At the HSE06 level, a slab cut parallel to the (001) plane of Au3Ag6In2 (about 10 Å thick (on the ordered crystal's own axes)) shows an E_vac − E_F of 4.2 eV.

At the HSE06 level, Ir on the Sn site (Ir_Sn) in Sr2SnO4 (Cmce, orthorhombic) (1 in 4) shows a unit-cell parameter a of 5.662 Å, a b-axis lattice constant of 12.43 Å, a c-axis length of 5.801 Å, an average nearest-neighbor distance at the 6-coordinate dopant site of 2.009 Å and a ΔV_atom/V_atom of -1.522 %.

According to r2SCAN+D3(BJ), a free-standing 2D crystal of GeAs2 (Pbam, orthorhombic) (1 layer) has a CBM depth below vacuum of 3.9 eV.

At the TASK level, the D019 Co3Pt(0001) surface (8.2 Å film) shows an E_vac − E_F of 4.5 eV.

At the HSE06 level, AuZnGe (F-43m, cubic) (remark: doubtful: it includes the strain energy of another functional's geometry) shows a ΔH_f of -0.1 eV per atom.

At the rev-vdW-DF2 level, a slab cut parallel to the (001) plane of BaMg2Au (about 13 Å thick (on the ordered crystal's own axes)) shows a density of states N(E) averaged over approximately E_F ± 0.2 eV of 0.571 states/eV per atom.

According to r2SCAN+SOC, the YScSe2(11-20) surface (R3m, rhombohedral) (7.6 Å film) has a density of states N(E) averaged over approximately E_F ± 0.2 eV of 0.636 states/eV per atom.

According to HSE06, RuOs2Pd4 (C2/m, monoclinic) has a density of states N(E) averaged over approximately E_F ± 0.4 eV of 0.736 states/eV per atom and a mixing energy relative to Os3Pd4 and Ru3Pd4 in the C2/m structure of -7.651 meV atom⁻¹.

According to TM, the (100) surface of MgIrGe (P4/nmm) (10.2 Å film) has a density of states N(E) averaged over approximately E_F ± 0.2 eV of 0.418 states/eV per atom.

According to MS-PBEl, the Ag3Te(111) surface (Pm-3m, cubic) (9.8 Å film) (remark: doubtful: it includes the strain energy of another functional's geometry) has a γ_surf of 0.4 J/m^2.

According to HSE06, the (001) surface of CrRh2Te4 (C2/m) (5.9 Å film) has an E_vac − E_F of 4.9 eV.

According to HSEsol, the Zr4NbN4(100) surface (I4/m, tetragonal) (7.1 Å film) has a computed bandgap of 0.0 eV.

At the HSE06 level, Al2Mo4W (R3m) shows a volume per atom of 15 Å^3/atom.

According to HSE06, the (11-20) surface of TaMo6 (R-3) (17.6 Å film) has a density of states N(E) averaged over approximately E_F ± 0.2 eV of 0.511 states/eV per atom.

At the HSE06 level, GaAlBP3 (Imm2, orthorhombic) shows a computed bandgap of 1.5 eV.

According to r2SCAN, Pt on the Rh site (Pt_Rh) in RhNiCu2 (I-4m2, tetragonal) (1 in 8) has a density of states N(E) averaged over approximately E_F ± 0.4 eV of 0.805 states/eV per atom, a spin polarization near the Fermi level of -47.24 %, a total spin moment per cell of 11.2 μB and a largest single-site spin moment (m_max) of 0.824 μB.